First-principles data

Task: estimate the r²SCAN result for an O atom (bonded to 3 In; to 4 In without the defect; 1.56 Å from the defect) at interstitial H (charge +1; as a hydroxyl; nearest metals Ga at 2.5 Å, In at 2.6 Å, In at 2.6 Å, Zn at 2.8 Å and In at 2.9 Å) in amorphous In-Ga-Zn oxide (In:Ga:Zn = 2:1:1) (remark: not checked against measurements; a learned potential made the glass; without the cell's charged background, about 0.2 eV higher per unit of positive charge; with the core hole its sign may differ).
Answer: O 1s binding energy shift in the initial-state approximation, relative to the O mean in the pristine film 0.16 eV and initial-state oxygen 1s core-electron binding energy minus that of the same atom without the defect -0.14 eV